formula  case  functional  remark  mean Cl-Si ICOHP (added Cl bonded to 1 Si) [eV]  mean Cl-Si bond order ICOBI (added Cl bonded to 1 Si)
4H-SiC(000-1), with one H on each top C atom, after adsorbing 3.1 HCl per nm²  0.98 nm² cell  r²SCAN+rVV10  a rebuilt layer, which a real surface needn't reach; from a provisional projection; on the hexagonally stacked one of this polytype's two terraces  -7.29  0.87
a rearranged form of bare β-Si3N4(0001), after adsorbing 4.0 Cl per nm²  1.50 nm² cell  r²SCAN+rVV10  a rebuilt layer, which a real surface needn't reach; from a provisional projection  -7.97  0.90